DFT results

compound, system, functional, remark, result
amorphous In-Ga-Zn-O (In:Ga:Zn = 5:1:6), nearest metal to an H on metal at an O vacancy holding one H (charge -1; with two electrons trapped on metals), HSE06 ΔSCF on r²SCAN geometries, "not checked against measurements; a learned potential made the glass; without the cell's charged background, about 0.2 eV higher per unit of positive charge; most sites may ionize in a larger cell; some sites aren't minima in HSE06; some sites include a lasting rearrangement of the glass; most sites are probably less stable than at charge +1", "core-level Ga 2p binding-energy shift (relative to its element's mean in the defect-free film, mean over 4 sites where that is Ga) 0.12 eV; core-level Ga 2p binding-energy shift (relative to its element's mean in the defect-free film, lowest of 4 sites where that is Ga) -0.13 eV; core-level Ga 2p binding-energy shift (relative to its element's mean in the defect-free film, highest of 4 sites where that is Ga) 0.56 eV"
gas-phase ion-pair dissociation e⁻ + ZnHBr → ZnBr⁺ + H⁻ + e⁻, -, B2GP-PLYP-D3(BJ)//ωB97X-D3(BJ), not checked against measurements, thermochemical threshold energy at 0 K 11.38 eV